First-principles data

Compound; Symmetry; Case; Functional; Work function [eV]
Ru2TaO6; P42/mnm; (110) surface; DFT-r2SCAN; 5.4
(111) Sc3Rh5B2 surface; P4/mbm, #127; -; DFT-r2SCAN; 3.7